Calculated properties

1. C4H6MnO6 (No. 19): r2SCAN + SOC magnetocrystalline anisotropy energy per unit volume 0.013 MJ/m³, E_MAE 0.012 meV per magnetic atom
2. ZnCo2Mn (No. 123): r2SCAN + SOC magnetocrystalline anisotropy energy per unit volume -0.52 MJ/m³, E_MAE -0.050 meV per magnetic atom
3. Li3RhO4 (C2/m): r2SCAN + SOC magnetocrystalline anisotropy energy per unit volume 0.091 MJ/m³, E_MAE 0.040 meV per magnetic atom
4. Pt4Rh3Ni (No. 139): r2SCAN + SOC magnetocrystalline anisotropy energy per unit volume 2.16 MJ/m³, E_MAE 0.51 meV per magnetic atom, μ₀H_a 11 T, magnetic hardness parameter 3.23, theoretical maximum energy product 52 kJ/m³
5. AlCo6Ge (No. 123): r2SCAN + SOC magnetocrystalline anisotropy energy per unit volume 0.051 MJ/m³, E_MAE 0.0048 meV per magnetic atom, μ₀H_a 0.11 T, magnetic hardness parameter 0.21, theoretical maximum energy product 93 kJ/m³
6. Pd9VMg2 (No. 123): r2SCAN + SOC magnetocrystalline anisotropy energy per unit volume -0.046 MJ/m³, E_MAE -0.052 meV per magnetic atom
7. Fe4Pt5Ga (P4/mmm): r2SCAN + SOC magnetocrystalline anisotropy energy per unit volume 2.31 MJ/m³, E_MAE 0.51 meV per magnetic atom
8. Co4TaB2 (No. 65): r2SCAN + SOC magnetocrystalline anisotropy energy per unit volume 0.28 MJ/m³, E_MAE 0.031 meV per magnetic atom, μ₀H_a 0.77 T, magnetic hardness parameter 0.64, theoretical maximum energy product 172 kJ/m³
9. RhNi9Fe2 (No. 123): r2SCAN + SOC magnetocrystalline anisotropy energy per unit volume -1.67 MJ/m³, E_MAE -0.13 meV per magnetic atom
10. Fe5Mn (No. 38): r2SCAN + SOC magnetocrystalline anisotropy energy per unit volume 0.027 MJ/m³, E_MAE 0.0021 meV per magnetic atom
11. Ir2NiCo (No. 8): r2SCAN + SOC magnetocrystalline anisotropy energy per unit volume 3.63 MJ/m³, E_MAE 1.1 meV per magnetic atom
12. FeZrSc2 (No. 63): r2SCAN + SOC magnetocrystalline anisotropy energy per unit volume 0.017 MJ/m³, E_MAE 0.0088 meV per magnetic atom
13. RuFeVTi (No. 99): r2SCAN + SOC magnetocrystalline anisotropy energy per unit volume -0.050 MJ/m³, E_MAE -0.0083 meV per magnetic atom
14. CrO2F4 (No. 2): r2SCAN + SOC magnetocrystalline anisotropy energy per unit volume 0.59 MJ/m³, E_MAE 0.34 meV per magnetic atom
15. Ga2Co4Nb3 (No. 164): r2SCAN + SOC magnetocrystalline anisotropy energy per unit volume -0.27 MJ/m³, E_MAE -0.052 meV per magnetic atom
16. LaRu3Ga2 (P6/mmm): r2SCAN + SOC magnetocrystalline anisotropy energy per unit volume 1.43 MJ/m³, E_MAE 0.32 meV per magnetic atom, μ₀H_a 14 T, magnetic hardness parameter 5.05, theoretical maximum energy product 14 kJ/m³
17. SnGaV4N2 (No. 187): r2SCAN + SOC magnetocrystalline anisotropy energy per unit volume 0.14 MJ/m³, E_MAE 0.022 meV per magnetic atom
18. Pt5CrV4 (No. 123): r2SCAN + SOC magnetocrystalline anisotropy energy per unit volume -3.29 MJ/m³, E_MAE -0.58 meV per magnetic atom
19. Fe3MnAs4 (No. 6): r2SCAN + SOC magnetocrystalline anisotropy energy per unit volume 0.032 MJ/m³, E_MAE 0.0059 meV per magnetic atom
20. PtIrCr (No. 107): r2SCAN + SOC magnetocrystalline anisotropy energy per unit volume 3.12 MJ/m³, E_MAE 0.82 meV per magnetic atom
21. Fe4ZrB2 (No. 136): r2SCAN + SOC magnetocrystalline anisotropy energy per unit volume 0.36 MJ/m³, E_MAE 0.044 meV per magnetic atom, μ₀H_a 0.70 T, magnetic hardness parameter 0.52, theoretical maximum energy product 333 kJ/m³
22. FeMnTaTi (No. 99): r2SCAN + SOC magnetocrystalline anisotropy energy per unit volume -0.31 MJ/m³, E_MAE -0.11 meV per magnetic atom
23. Co2MgY2 (No. 15): r2SCAN + SOC magnetocrystalline anisotropy energy per unit volume 0.23 MJ/m³, E_MAE 0.074 meV per magnetic atom
24. AuPd2V (No. 63): r2SCAN + SOC magnetocrystalline anisotropy energy per unit volume 0.086 MJ/m³, E_MAE 0.033 meV per magnetic atom
25. PtNi2FeN (No. 123): r2SCAN + SOC magnetocrystalline anisotropy energy per unit volume -0.76 MJ/m³, E_MAE -0.26 meV per magnetic atom
26. HfFe2Sb (No. 225): r2SCAN + SOC magnetocrystalline anisotropy energy per unit volume 0.70 MJ/m³, E_MAE 0.13 meV per magnetic atom
27. CuNi3 (No. 123): r2SCAN + SOC magnetocrystalline anisotropy energy per unit volume -0.67 MJ/m³, E_MAE -0.060 meV per magnetic atom
28. Ni9CoSb2 (No. 123): r2SCAN + SOC magnetocrystalline anisotropy energy per unit volume 0.11 MJ/m³, E_MAE 0.047 meV per magnetic atom
29. SnCuMn2Ge (No. 51): r2SCAN + SOC magnetocrystalline anisotropy energy per unit volume 0.46 MJ/m³, E_MAE 0.11 meV per magnetic atom
30. GaCr4C2P (No. 187): r2SCAN + SOC magnetocrystalline anisotropy energy per unit volume 0.15 MJ/m³, E_MAE 0.022 meV per magnetic atom
31. Ga2Ir2CoMn2V (No. 115): r2SCAN + SOC magnetocrystalline anisotropy energy per unit volume -0.79 MJ/m³, E_MAE -0.13 meV per magnetic atom
32. GaFe6Ti (No. 65): r2SCAN + SOC magnetocrystalline anisotropy energy per unit volume 0.24 MJ/m³, E_MAE 0.025 meV per magnetic atom, μ₀H_a 0.38 T, magnetic hardness parameter 0.35, theoretical maximum energy product 363 kJ/m³